orthorhombic Mo3Ni2O12 in Pbcn, #60 was studied in r²SCAN+U, where its ρ equals 3.85 g/cm^3 and its energy relative to competing phases equals 127 meV atom⁻¹. Within r²SCAN+rVV10, monoclinic AgMg3PdP3O12 in C2/c, #15 is found to have a bulk modulus of 132 GPa. Within hybrid DFT (HSE06), monoclinic lead sesquioxide in P21/c, #14 is found to have a magnetic moment per atom of 0.0 μB/atom. tetragonal SnZn3Li2S6 in P-421m, #113 was studied in DFT (r2SCAN), where its V/N equals 21 Å^3/atom. monoclinic AlZn12Mg3OF31 in Cm, #8 was studied in r²SCAN+rVV10, where its ρ equals 4.62 g/cm^3, its energy relative to competing phases equals 19 meV atom⁻¹ and its cohesive energy Ec equals 4.15 eV/atom. monoclinic ReNb7Ta7RhO40 in Cm, #8 was studied in r²SCANh, where its calculated band gap with SOC equals 1.62 eV, its ρ equals 4.79 g/cm^3 and its energy relative to competing phases equals 106 meV atom⁻¹. A (100) slab of orthorhombic Ru2Ni8PrLa in Pmma, #51 was studied in DFT (r2SCAN), where its surface energy equals 1.8 J/m^2. rhombohedral Bi2TlTe4 in R-3m, #166 was studied in rev-vdW-DF2, where its ρ equals 7.87 g/cm^3, its energy relative to competing phases equals 53 meV atom⁻¹ and its density of states at the Fermi energy equals 0.75 per eV per atom. triclinic vanadyl arsenate in P-1, #2 was studied in r²SCAN+rVV10, where its energy relative to competing phases equals -18 meV atom⁻¹. Within r²SCAN+D4, La7O8Te2 in I4/mmm is found to have a shear modulus of 18 GPa and a Young modulus of 48 GPa. Within DFT (r2SCAN), orthorhombic W2Ta5Hf2N10 in Pmm2, #25 is found to have a shear modulus of 150 GPa and a Young modulus of 379 GPa. Within a learned potential (on structures that it relaxed and DFT didn't), hexagonal Ga2Ni3Ge in P-6m2, #187 (ion: C, by: interstitial, directions: 1) is found to have a ML-potential diffusion barrier for interstitial carbon along the most favourable path of 0.59 eV. monoclinic Zr4GaC2S4 in P2/m, #10 was studied in DFT (r2SCAN), where its formation enthalpy equals -1.3 eV/atom. Within r²SCAN+U, monoclinic Fe16CdGe7O32 in Cm, #8 is found to have a formation enthalpy of -1.7 eV/atom. Within r²SCANh, triclinic W7PaInCa23O48 in P1, #1 is found to have a magnetic moment per atom of 0.0 μB/atom. Within DFT (r2SCAN), orthorhombic Ga6Co5Mn in Immm, #71 is found to have a formation enthalpy of -0.2 eV/atom. Within DFT (PBEsol), trigonal AuTaTiN in P-3m1, #164 is found to have a V/N of 14 Å^3/atom. Within DFT (r2SCAN), cubic GaTaIr2 in Fm-3m, #225 is found to have a formation enthalpy of -0.4 eV/atom. cubic TaK3Te4 in I-43m, #217 was studied in r²SCAN+rVV10, where its magnetic moment per atom equals 0.0 μB/atom. Within r²SCAN+rVV10, a neutral Se monovacancy (VSe) in monoclinic InY3Se5 in P21/m, #11 is found to have a change in total cell magnetization due to one vacancy of 0.00 μ_B. tetragonal Th2N2Po in I4/mmm, #139 was studied in DFT (r2SCAN), where its magnetic moment per atom equals 0.0 μB/atom. A (211) slab of cubic Laves phase W2Hf was studied in DFT (r2SCAN), where its surface energy equals 3.4 J/m^2. monoclinic VNb10CrAsTe15 in Pm, #6 was studied in DFT (r2SCAN), where its bulk modulus equals 55 GPa. Within r²SCAN+rVV10, CrSe2 in Fd-3m is found to have a shear modulus of 14 GPa and a Young modulus of 38 GPa. cubic perovskite SrNbO3 in Pm-3m was studied in DFT (r2SCAN), where its shear modulus equals 90 GPa and its Young modulus equals 234 GPa. Within DFT (r2SCAN), monoclinic HfSi2O6 in C2/c, #15 is found to have a self-trapping energy for holes of 0.83 eV, a hole polaron level depth (ε_pol − E_VBM) of 2.36 eV and a depth of the self-trapped hole level on O of 2.36 eV. rhombohedral Ta4Zr4Ca2C9 in R-3m, #166 was studied in DFT (r2SCAN), where its formation enthalpy equals -0.7 eV/atom. Within DFT (r2SCAN), orthorhombic PtYCa in Pnma, #62 is found to have a bulk modulus of 61 GPa. Within optB86b-vdW, a (11-21) slab of trigonal InS2 in P-3m1, #164 (remark: perhaps lowered by a distortion) is found to have a surface energy of 0.5 J/m^2. TlY2Sc6Se3S9 in P-3m1 was studied in DFT (r2SCAN), where its calculated energy band gap equals 0.0 eV. D023 titanium trialuminide was studied in DFT (r2SCAN), where its ρ equals 3.44 g/cm^3, its energy relative to competing phases equals -70 meV atom⁻¹, its cohesive energy Ec equals 4.31 eV/atom and its density of states at the Fermi energy equals 0.32 per eV per atom. Experiment gives TiAl3 (D0_22, I4/mmm) a density of 3.369 g/cm³. Within a search for hops corrected in HSE06 (with a learned potential, which alone relaxed some or all structures), Cu2Ti3O8 in C2/m (remark: here with no correction for the supercell's size) is found to have an O vacancy migration barrier for 3D diffusion (HSE06) of 1.92 eV.